Calculated properties

When NaAgCl2 (space group Pmmn) (2 + 2 superlattice) is calculated with DFT-PBEsol, the shear modulus (Hill average) is 11.38 GPa, the Young's modulus (Hill average) is 30.96 GPa, the Poisson's ratio (Hill average) is 0.360, the longitudinal speed of sound in a polycrystal is 3.614 km/s, the transverse speed of sound in a polycrystal is 1.690 km/s and the elastic Debye temperature is 205.2 K.
When ordered W₀.₅Mo₀.₅Se₂ (space group #187) is calculated with rVV10, the shear modulus (Hill average) is 32.31 GPa, the Young's modulus (Hill average) is 79.90 GPa, the elastic constant C11 is 168.5 GPa, the elastic constant C12 is 39.65 GPa, the elastic constant C13 is 14.08 GPa and the elastic constant C33 is 55.44 GPa.
When ordered Hg₀.₅Zn₀.₅Se₀.₅S₀.₅ (space group #160) ((1,1) superlattice) is calculated with PBEsol+D3 (remark: doubtful), the shear modulus (Hill average) is 15.05 GPa, the Young's modulus (Hill average) is 41.85 GPa, the elastic constant C11 is 83.95 GPa, the elastic constant C12 is 47.92 GPa, the elastic constant C13 is 49.73 GPa and the elastic constant C33 is 117.2 GPa.
When Co₂GeHf (space group #123) is calculated with MACE-MPA-0 (machine-learned potential), the shear modulus (Hill average) is 40.42 GPa, the Young's modulus (Hill average) is 111.0 GPa, the elastic constant C11 is 165.9 GPa, the elastic constant C12 is 126.7 GPa, the elastic constant C13 is 132.7 GPa and the elastic constant C33 is 209.6 GPa.
We ran PET-OMAD-S (machine-learned potential) on CMo₂NRuTi (space group #25) ((2,2) superlattice) and found that its shear modulus (Hill average) is 118.1 GPa, its Young's modulus (Hill average) is 305.2 GPa, its Poisson's ratio (Hill average) is 0.292, its longitudinal speed of sound in a polycrystal is 6.809 km/s, its transverse speed of sound in a polycrystal is 3.689 km/s and its elastic Debye temperature is 539.9 K.
We ran MACE-MPA-0 (machine-learned potential) on NiRuGeSi (space group P1) (2 + 2 superlattice) and found that its shear modulus (Hill average) is 74.16 GPa, its Young's modulus (Hill average) is 194.5 GPa and its highest zone-centre vibration of the computed cell is 356.1 cm⁻¹.
When Ni2SeS (space group R3m) (1 + 1 superlattice) is calculated with PET-OMat-S (machine-learned potential), the shear modulus (Hill average) is 48.99 GPa, the Young's modulus (Hill average) is 128.0 GPa, the elastic constant C11 is 180.2 GPa, the elastic constant C12 is 63.40 GPa, the elastic constant C13 is 83.37 GPa and the elastic constant C33 is 169.8 GPa.
We ran GFN1-xTB (tight binding) on ordered AlP₀.₅As₀.₂₅Sb₀.₂₅ (space group #8) and found that its shear modulus (Hill average) is 28.58 GPa, its Young's modulus (Hill average) is 75.51 GPa and its highest zone-centre vibration of the computed cell is 415.5 cm⁻¹.
When ordered ZnTe₀.₂₅Se₀.₂₅S₀.₅ (space group #8) ((1,1) superlattice) is calculated with SevenNet-l3i5 (machine-learned potential), the shear modulus (Hill average) is 20.41 GPa, the Young's modulus (Hill average) is 54.69 GPa, the highest zone-centre vibration of the computed cell is 274.9 cm⁻¹, the Poisson's ratio (Hill average) is 0.340, the longitudinal speed of sound in a polycrystal is 4.220 km/s and the transverse speed of sound in a polycrystal is 2.080 km/s.
When Al₄BaLa (space group #191) is calculated with PET-OMAD-S (machine-learned potential), the shear modulus (Hill average) is 25.00 GPa, the Young's modulus (Hill average) is 62.11 GPa, the elastic constant C11 is 106.4 GPa, the elastic constant C12 is 18.80 GPa, the elastic constant C13 is 33.96 GPa and the elastic constant C33 is 33.71 GPa.
We ran PET-OMat-S+D3(BJ) (machine-learned potential) on ordered In₀.₅Al₀.₂₅Ga₀.₂₅S₀.₂₅Se₀.₇₅ (space group #156) ((1,1) superlattice) and found that its shear modulus (Hill average) is 17.67 GPa, its Young's modulus (Hill average) is 44.85 GPa, its elastic constant C11 is 79.46 GPa, its elastic constant C12 is 27.92 GPa, its elastic constant C13 is 13.31 GPa and its elastic constant C33 is 42.51 GPa.
Measurements on AlAs (F-43m) find a shear modulus of 42.4 GPa, a Young's modulus of 116 GPa, a C11 of 119.3 GPa (zinc blende, 300 K), a C12 of 57.5 GPa (zincblende), a C44 of 59.5 GPa (zinc blende, 300 K) and a Poisson's ratio of 0.3 (zincblende). We ran SevenNet-0 (machine-learned potential) on AlAs and found that its shear modulus (Hill average) is 35.03 GPa, its Young's modulus (Hill average) is 89.87 GPa, its elastic constant C11 is 102.6 GPa, its elastic constant C12 is 52.13 GPa, its elastic constant C44 is 43.61 GPa and its Poisson's ratio (Hill average) is 0.283.